Simulation summary

When Na₁₀AsPO₈Te₂ (P4̄m2) is calculated with HSE06, the energy of mixing from Na5PO4Te and Na5AsO4Te in the P4/nmm structure is 0.687 meV/atom.